Calculated properties

Crystal; Symmetry; Theory; Calculated band gap [eV]
ordered Cu4Se2.5S0.5; F-43m; HSE06; 0.0